According to PET-OMat-S (machine-learned potential), HfMoN2 (space group P-3m1) (+1.6% biaxial strain in the (10-10) plane, other dimensions held) has an elastic strain energy of 12.60 meV per atom and a mean in-plane stress (negative in compression) of 10.84 GPa.
According to PBE, orthorhombic perovskite barium titanate (uniaxially strained by +3% along [010]) has an elastic strain energy of 5.113 meV per atom and a tension-positive uniaxial stress of 4.148 GPa.
At the optB88-vdW level, h-boron nitride (uniaxially strained by +2% along [0001]) shows an elastic strain energy of 0.581 meV per atom and a tension-positive uniaxial stress of 0.898 GPa.
At the PBE level, Li2BiNbO6 (space group R3) (+2% (10-10) biaxial strain, out-of-plane dimension fixed) shows an elastic strain energy of 6.527 meV per atom and a mean in-plane stress (negative in compression) of 4.813 GPa.
At the PBE+D3(BJ) level, rhombohedral aluminum carbide (space group R-3m) (+3% strain along the [0001] axis, no transverse cell relaxation) shows an elastic strain energy of 11.64 meV per atom and a tension-positive uniaxial stress of 10.24 GPa.
According to MACE-MPA-0 (machine-learned potential), Ir5Sn7 (space group I4mm) (+3% strain along the [001] axis, no transverse cell relaxation) has an elastic strain energy of 11.34 meV per atom and a tension-positive uniaxial stress of 5.792 GPa.
At the PET-OMAD-S (machine-learned potential) level, YRh3C (space group Pm-3m) (+3% strain along the [111] axis, no transverse cell relaxation) shows an elastic strain energy of 11.32 meV per atom and a tension-positive uniaxial stress of 8.368 GPa.
According to MACE-MPA-0 (machine-learned potential), cubic Laves phase SrIr2 (+2% (001) biaxial strain, out-of-plane dimension fixed) has an elastic strain energy of 15.36 meV per atom and a mean in-plane stress (negative in compression) of 6.015 GPa.
At the PET-OMat-S (machine-learned potential) level, TaAs (space group I41md) (-0.8% biaxial strain in the (001) plane) shows an elastic strain energy of 2.142 meV per atom and a mean in-plane stress (negative in compression) of -2.509 GPa.
At the MACE-MPA-0 (machine-learned potential) level, ordered CoNiSi0.5Ge1.5 (space group Pm) (uniaxially strained by -1% along [010]) shows an elastic strain energy of 0.211 meV per atom and a tension-positive uniaxial stress of -0.514 GPa.
At the PBEsol level, In2GaYN4 (space group Pm) (uniaxially strained by +2% along [001]) shows an elastic strain energy of 2.528 meV per atom and a tension-positive uniaxial stress of 2.850 GPa.
According to MACE-MPA-0 (machine-learned potential), orthorhombic perovskite lanthanum scandate (under biaxial strain of -1.2% in the (001) plane) has an elastic strain energy of 3.132 meV per atom and a mean in-plane stress (negative in compression) of -3.148 GPa.
At the PBEsol+D3(BJ) level, disilicon dinitride oxide (Si2N2O) (space group Cmc21) (+2% strain along the [001] axis, no transverse cell relaxation) shows an elastic strain energy of 4.355 meV per atom and a tension-positive uniaxial stress of 6.014 GPa.
At the PET-OMAD-S (machine-learned potential) level, Pt2SnSi (space group Pmn21) (-1% biaxial strain in the (001) plane) shows an elastic strain energy of 2.254 meV per atom and a mean in-plane stress (negative in compression) of -2.159 GPa.
At the PET-MAD-S 1.6 (machine-learned potential) level, HfZr3O8 (space group Amm2) (+1.5% biaxial strain in the (001) plane) shows an elastic strain energy of 8.829 meV per atom and a mean in-plane stress (negative in compression) of 8.202 GPa.
According to PET-OMat-S (machine-learned potential), zinc-blende CdSe (space group F-43m) (+0.75% biaxial strain in the (111) plane) has an elastic strain energy of 0.864 meV per atom and a mean in-plane stress (negative in compression) of 0.601 GPa.
According to Tersoff (force field), ordered Si0.5Ge0.5 (space group Cm) (under biaxial strain of -2% in the (010) plane) has an elastic strain energy of 10.44 meV per atom and a mean in-plane stress (negative in compression) of -4.058 GPa.
At the PBEsol level, alpha-cesium tin iodide (uniaxially strained by -1% along [001]) shows an elastic strain energy of 0.717 meV per atom and a tension-positive uniaxial stress of -0.465 GPa.
According to PET-OMAD-S (machine-learned potential), Pb2Ti4O9F2 (space group C2/m) (under +1.12% shear between [010] and [100]) has an elastic strain energy of 0.258 meV per atom and a shear stress τ of 0.601 GPa.
According to r²SCAN, ordered In0.25Al0.75N (space group Cm) (uniaxially strained by -3% along [010]) has an elastic strain energy of 10.06 meV per atom and a tension-positive uniaxial stress of -9.229 GPa.
At the PBEsol level, ordered Hf0.25Ti0.75O2 (space group Pm) (under biaxial strain of -2% in the (001) plane) shows an elastic strain energy of 1.883 meV per atom and a mean in-plane stress (negative in compression) of -0.695 GPa.
According to MACE-MPA-0 (machine-learned potential), ScInN2 (space group R-3m) (-1.5% uniaxial strain along [0001]) has an elastic strain energy of 2.086 meV per atom and a tension-positive uniaxial stress of -3.699 GPa.
At the PET-OMat-S (machine-learned potential) level, Ni2H (space group R-3m) (uniaxially strained by -0.5% along [0001]) shows an elastic strain energy of 0.148 meV per atom and a tension-positive uniaxial stress of -1.157 GPa.
At the MACE-MPA-0 (machine-learned potential) level, a freestanding sheet of TaMoO4 (in-plane strain: -0.75%, biaxial) shows an elastic strain energy of 2.074 meV per atom and a mean in-plane 2D stress (positive = tensile) of -1.688 N/m.